First-principles data

r2SCAN gives La10Ga3Ge3 (No. 189) a mean atoms-in-molecules (AIM) basin volume for La of 28.5 Å3, a mean atoms-in-molecules (AIM) basin volume for Ga of 35.2 Å3 and a mean atoms-in-molecules (AIM) basin volume for Ge of 36.3 Å3.
r2SCAN predicts that γ-Y2Si2O7 has a mean atoms-in-molecules (AIM) basin volume for Y of 12.9 Å3, a mean atoms-in-molecules (AIM) basin volume for Si of 2.8 Å3 and a mean atoms-in-molecules (AIM) basin volume for O of 15.8 Å3.
r2SCAN+rVV10 predicts that C11H21O2P (No. 2) has a mean atoms-in-molecules (AIM) basin volume for C of 9.0 Å3, a mean atoms-in-molecules (AIM) basin volume for H of 6.7 Å3, a mean atoms-in-molecules (AIM) basin volume for P of 6.4 Å3 and a mean atoms-in-molecules (AIM) basin volume for O of 17.6 Å3.
r2SCAN gives Pd3B (No. 62) a mean atoms-in-molecules (AIM) basin volume for Pd of 14.7 Å3 and a mean atoms-in-molecules (AIM) basin volume for B of 6.7 Å3.
r2SCAN predicts that β-Zr2O(PO4)2 has a mean atoms-in-molecules (AIM) basin volume for Zr of 9.9 Å3, a mean atoms-in-molecules (AIM) basin volume for P of 2.8 Å3 and a mean atoms-in-molecules (AIM) basin volume for O of 15.8 Å3.
r2SCAN predicts that La4Au3Sn (No. 25) has a mean atoms-in-molecules (AIM) basin volume for La of 24.6 Å3, a mean atoms-in-molecules (AIM) basin volume for Au of 33.0 Å3 and a mean atoms-in-molecules (AIM) basin volume for Sn of 35.1 Å3.
r2SCAN predicts that Ca2Pt3Ga5 (No. 72) has a mean atoms-in-molecules (AIM) basin volume for Ca of 13.6 Å3, a mean atoms-in-molecules (AIM) basin volume for Pt of 25.3 Å3 and a mean atoms-in-molecules (AIM) basin volume for Ga of 16.5 Å3.
r2SCAN predicts that Sc2Ir3Si (No. 194) has a mean atoms-in-molecules (AIM) basin volume for Sc of 10.3 Å3, a mean atoms-in-molecules (AIM) basin volume for Ir of 21.3 Å3 and a mean atoms-in-molecules (AIM) basin volume for Si of 10.6 Å3.
r2SCAN predicts that CaY3Co8P8 (No. 123) has a mean atoms-in-molecules (AIM) basin volume for Ca of 11.8 Å3, a mean atoms-in-molecules (AIM) basin volume for Y of 13.7 Å3, a mean atoms-in-molecules (AIM) basin volume for Co of 11.4 Å3 and a mean atoms-in-molecules (AIM) basin volume for P of 16.4 Å3.
r2SCAN+rVV10 gives Cr2TiSe6 (No. 12) a mean atoms-in-molecules (AIM) basin volume for Cr of 10.1 Å3, a mean atoms-in-molecules (AIM) basin volume for Ti of 9.4 Å3 and a mean atoms-in-molecules (AIM) basin volume for Se of 27.2 Å3.
r2SCAN predicts that ZrCu4Ge2 (No. 136) has a mean atoms-in-molecules (AIM) basin volume for Zr of 14.9 Å3, a mean atoms-in-molecules (AIM) basin volume for Cu of 12.4 Å3 and a mean atoms-in-molecules (AIM) basin volume for Ge of 17.4 Å3.
r2SCAN gives BaCaGa4 (No. 71) a mean atoms-in-molecules (AIM) basin volume for Ba of 27.8 Å3, a mean atoms-in-molecules (AIM) basin volume for Ca of 17.0 Å3 and a mean atoms-in-molecules (AIM) basin volume for Ga of 28.1 Å3.
r2SCAN predicts that Pd2Cu6Ge (No. 12) has a mean atoms-in-molecules (AIM) basin volume for Pd of 16.3 Å3, a mean atoms-in-molecules (AIM) basin volume for Cu of 11.7 Å3 and a mean atoms-in-molecules (AIM) basin volume for Ge of 14.0 Å3.
r2SCAN predicts that Hf2Ir (I4/mcm) has a mean atoms-in-molecules (AIM) basin volume for Hf of 16.8 Å3 and a mean atoms-in-molecules (AIM) basin volume for Ir of 25.8 Å3.
r2SCAN+rVV10 gives Rb2TmBiS4 (No. 10) a mean atoms-in-molecules (AIM) basin volume for Rb of 27.2 Å3, a mean atoms-in-molecules (AIM) basin volume for Tm of 14.8 Å3, a mean atoms-in-molecules (AIM) basin volume for Bi of 21.9 Å3 and a mean atoms-in-molecules (AIM) basin volume for S of 31.7 Å3.
r2SCAN gives Mg5AgGa6 (No. 71) a mean atoms-in-molecules (AIM) basin volume for Mg of 6.5 Å3, a mean atoms-in-molecules (AIM) basin volume for Ag of 22.6 Å3 and a mean atoms-in-molecules (AIM) basin volume for Ga of 27.0 Å3.
r2SCAN predicts that La5PtAg4 (No. 123) has a mean atoms-in-molecules (AIM) basin volume for La of 24.1 Å3, a mean atoms-in-molecules (AIM) basin volume for Pt of 29.9 Å3 and a mean atoms-in-molecules (AIM) basin volume for Ag of 30.2 Å3.
r2SCAN gives La4IrAg2 (No. 12) a mean atoms-in-molecules (AIM) basin volume for La of 30.2 Å3, a mean atoms-in-molecules (AIM) basin volume for Ir of 34.9 Å3 and a mean atoms-in-molecules (AIM) basin volume for Ag of 30.4 Å3.
r2SCAN+rVV10 predicts that SrPdPtBi2 (No. 11) has a mean atoms-in-molecules (AIM) basin volume for Sr of 20.4 Å3, a mean atoms-in-molecules (AIM) basin volume for Pd of 22.9 Å3, a mean atoms-in-molecules (AIM) basin volume for Pt of 28.2 Å3 and a mean atoms-in-molecules (AIM) basin volume for Bi of 27.2 Å3.
r2SCAN+U+rVV10 predicts that Tl3AgMn2Cl9 (No. 164) has a mean atoms-in-molecules (AIM) basin volume for Tl of 31.1 Å3, a mean atoms-in-molecules (AIM) basin volume for Ag of 16.1 Å3, a mean atoms-in-molecules (AIM) basin volume for Mn of 10.2 Å3 and a mean atoms-in-molecules (AIM) basin volume for Cl of 27.1 Å3.
r2SCAN predicts that Sc2Pt2CuZn (No. 72) has a mean atoms-in-molecules (AIM) basin volume for Sc of 10.8 Å3, a mean atoms-in-molecules (AIM) basin volume for Pt of 26.8 Å3, a mean atoms-in-molecules (AIM) basin volume for Cu of 13.6 Å3 and a mean atoms-in-molecules (AIM) basin volume for Zn of 13.2 Å3.
r2SCAN predicts that LaPdAuSn (No. 187) has a mean atoms-in-molecules (AIM) basin volume for La of 21.5 Å3, a mean atoms-in-molecules (AIM) basin volume for Pd of 21.4 Å3, a mean atoms-in-molecules (AIM) basin volume for Au of 25.2 Å3 and a mean atoms-in-molecules (AIM) basin volume for Sn of 24.4 Å3.
r2SCAN gives LiEu2 (No. 139) a mean atoms-in-molecules (AIM) basin volume for Li of 5.0 Å3 and a mean atoms-in-molecules (AIM) basin volume for Eu of 48.1 Å3.
r2SCAN+rVV10 predicts that NbTe2 (R-3m) has a mean atoms-in-molecules (AIM) basin volume for Nb of 16.0 Å3 and a mean atoms-in-molecules (AIM) basin volume for Te of 33.2 Å3.
r2SCAN predicts that NbVAs2 (No. 62) has a mean atoms-in-molecules (AIM) basin volume for Nb of 14.6 Å3, a mean atoms-in-molecules (AIM) basin volume for V of 11.2 Å3 and a mean atoms-in-molecules (AIM) basin volume for As of 20.4 Å3.
r2SCAN gives K3La(BO3)2 (Pnnm) a mean atoms-in-molecules (AIM) basin volume for K of 20.3 Å3, a mean atoms-in-molecules (AIM) basin volume for La of 18.4 Å3, a mean atoms-in-molecules (AIM) basin volume for B of 1.8 Å3 and a mean atoms-in-molecules (AIM) basin volume for O of 18.1 Å3.
r2SCAN gives Ni14GaP (No. 123) a mean atoms-in-molecules (AIM) basin volume for Ni of 10.4 Å3, a mean atoms-in-molecules (AIM) basin volume for Ga of 10.7 Å3 and a mean atoms-in-molecules (AIM) basin volume for P of 13.0 Å3.
r2SCAN+rVV10 gives Rb3BiPu2Se6 (C2/m) a mean atoms-in-molecules (AIM) basin volume for Rb of 28.6 Å3, a mean atoms-in-molecules (AIM) basin volume for Bi of 24.2 Å3, a mean atoms-in-molecules (AIM) basin volume for Pu of 22.1 Å3 and a mean atoms-in-molecules (AIM) basin volume for Se of 37.8 Å3.
r2SCAN gives Mg2CuAu3 (No. 65) a mean atoms-in-molecules (AIM) basin volume for Mg of 5.5 Å3, a mean atoms-in-molecules (AIM) basin volume for Cu of 11.9 Å3 and a mean atoms-in-molecules (AIM) basin volume for Au of 25.1 Å3.
r2SCAN predicts that Sc8As3Se4 (No. 12) has a mean atoms-in-molecules (AIM) basin volume for Sc of 13.4 Å3, a mean atoms-in-molecules (AIM) basin volume for As of 31.1 Å3 and a mean atoms-in-molecules (AIM) basin volume for Se of 29.2 Å3.
r2SCAN gives Ba5Al3F19 (No. 87) a mean atoms-in-molecules (AIM) basin volume for Ba of 23.5 Å3, a mean atoms-in-molecules (AIM) basin volume for Al of 3.0 Å3 and a mean atoms-in-molecules (AIM) basin volume for F of 14.2 Å3.
r2SCAN gives Sc4GeSeS2 (No. 10) a mean atoms-in-molecules (AIM) basin volume for Sc of 11.1 Å3, a mean atoms-in-molecules (AIM) basin volume for Ge of 29.1 Å3, a mean atoms-in-molecules (AIM) basin volume for Se of 28.4 Å3 and a mean atoms-in-molecules (AIM) basin volume for S of 25.9 Å3.